{"formula": "intermetallic Sr2CdAu", "sg": "Amm2, #38", "case": "in the unit cell of Sr2MgAu", "xc": "HSE06", "electronic density of states near the Fermi level (within about 0.2 eV) [states/eV per atom]": 0.612, "average band velocity magnitude at E_F [10⁵ m/s]": 4.688}
{"formula": "Pt2Co4AlGa5", "sg": "I4/mmm", "xc": "r²SCAN+rVV10", "computed band-gap energy [eV]": 0.0}
{"formula": "intermetallic MgSc2In", "sg": "P4/mmm, #123", "xc": "PBEsol", "Debye temperature (elastic) [K]": 351.8}
{"formula": "SnGeO4", "sg": "P21/c, #14", "xc": "SOGGA", "ω_max(Γ) of the simulation cell [cm^-1]": 706.0, "alloy formation enthalpy from the Pa-3 parent compounds SnO2 and GeO2 [meV per atom]": -3.103}
{"formula": "lead cadmium selenide (Pb4CdSe5)", "sg": "I4/m, #87", "xc": "BEEF-vdW", "ΔH_f [eV/atom]": -0.6}
{"formula": "intermetallic TaAuAl", "sg": "P63/mmc, #194", "xc": "SevenNet-l3i5 (machine-learned potential)", "bulk modulus B [GPa]": 185}
{"formula": "iron orthotantalate", "sg": "I-4m2, #119", "case": "biaxially strained by -2.4% in the (001) plane", "xc": "PBEsol+DMFT", "long-time d-shell moment in the paramagnet (maximum over sites) [μB]": 4.702, "maximum equal-time d-shell moment [μB]": 4.730}
{"formula": "B2PBi", "sg": "R3m, #160", "xc": "PBEsol", "electronic density of states near the Fermi level (within about 0.2 eV) [states/eV per atom]": 0.058, "shear modulus (VRH average) [GPa]": 84.24, "modulus of elasticity (Hill average) [GPa]": 202.6, "c11 [GPa]": 231.4, "c12 [GPa]": 55.19, "c13 [GPa]": 44.58}
{"formula": "MgCd4S2Se3", "sg": "R3m", "xc": "PBEsol", "remark": "doubtful", "relative permittivity ε_r (electronic contribution, averaged over directions)": 6.707, "static refractive index n(0) averaged over directions": 2.590}
{"formula": "MgZnSiS4", "sg": "Imma, #74", "xc": "r²SCAN", "mean atomic volume [Å^3/atom]": 18}
{"formula": "barium aluminum gallium oxide (Ba4AlGa3O10)", "sg": "Fmm2, #42", "xc": "MACE-MPA-0 (machine-learned potential)", "ΔH_f [eV/atom]": -2.5}
{"formula": "CdZn2HgSeTe3", "sg": "Cm, #8", "case": "biaxially strained by +2% in the (001) plane", "xc": "r²SCAN", "mean atomic volume [Å^3/atom]": 31}
{"formula": "calcium pyroantimonate", "sg": "C2/m, #12", "xc": "r²SCAN", "calculated density [g/cm³]": 4.078, "mean nearest-neighbour distance [Å]": 1.952, "unit cell dimension a [Å]": 6.711, "lattice parameter b [Å]": 9.929, "lattice parameter c [Å]": 5.424, "conventional unit-cell parameter β [deg]": 100.9}
{"formula": "intermetallic TaW4", "sg": "R-3m, #166", "xc": "HSE06", "ΔH_f [eV/atom]": -0.1}
{"formula": "B5Bi2As2Sb", "sg": "R3m, #160", "xc": "r²SCAN", "calculated density [g/cm³]": 7.145, "mean nearest-neighbour distance [Å]": 2.169, "unit cell dimension a [Å]": 3.653, "lattice parameter c [Å]": 44.87, "mean Bi-site bond distance (CN = 4) [Å]": 2.311}
{"formula": "intermetallic CoPt4Ni", "sg": "P4/mmm, #123", "case": "under uniaxial strain of +1.5% in the [100] direction", "xc": "HISS", "net magnetization [Bohr magnetons per atom]": 0.8}
{"formula": "vanadium tungsten niobium carbide (VW2NbC4)", "sg": "Cmmm, #65", "xc": "r²SCAN+SOC", "remark": "doubtful: it includes the strain energy of another functional's geometry", "ΔH_f [eV/atom]": -0.2}
{"formula": "L12 NiAu3", "xc": "PBEsol", "electronic density of states near the Fermi level (within about 0.2 eV) [states/eV per atom]": 0.698, "Drude plasma energy ħω_p averaged over directions [eV]": 5.940, "product of resistivity and electron mean free path, averaged over directions [10⁻¹⁶ Ω m²]": 9.219, "relative total energy (P4/mmm phase taken as zero) [meV per atom]": 46.92}
{"formula": "Ba2GeS2Se2", "sg": "P21/m", "xc": "r²SCAN", "mean atomic volume [Å^3/atom]": 30}
{"formula": "magnesium zinc oxide (MgZnO2)", "sg": "R3m, #160", "case": "biaxially strained by -0.5% in the (0001) plane", "xc": "rigid-ion Morse (force field)", "E(ε) − E(0) [meV per atom]": 0.426, "mean biaxial stress (tension positive) [GPa]": -1.172}
{"formula": "strontium telluride (SrTe3)", "sg": "P4/mbm, #127", "xc": "GW (G0W0@HSE06)", "remark": "doubtful: the cell's symmetry or starting geometry may have kept it from a lower structure", "computed band-gap energy [eV]": 1.5}
{"formula": "Ca2AuZn3", "sg": "R-3m", "xc": "LDA", "electronic density of states near the Fermi level (within about 0.2 eV) [states/eV per atom]": 0.541}
{"formula": "intermetallic ZrNi6Al", "sg": "P4/mmm, #123", "case": "at 16 gigapascals", "xc": "HSE06", "lowest zone-centre optic mode frequency (negative when imaginary) [cm^-1]": 158.4}
{"formula": "magnesium arsenide (MgAs2)", "sg": "I4122, #98", "case": "at 2 gigapascals", "xc": "PBEsol", "mean atomic volume [Å^3/atom]": 23}